When CaV3O8 (C2/m) is calculated with r2SCAN+U (remark: the magnetic order is undecided), the largest atomic moment is 0.78 μB, the magnetisation is 0.07 T and the lead of parallel spins over the best other order is -0.1 meV per magnetic atom.